Computed values

## TiNb5 (100) surface (space group No. 65), 4.6 Å film
HSEsol results
theoretical E_gap: 0.0 eV